M08-SO predicts that H4FeO2Br2 in C2/m has a total magnetic moment per atom of 0.44 Bohr magnetons per atom.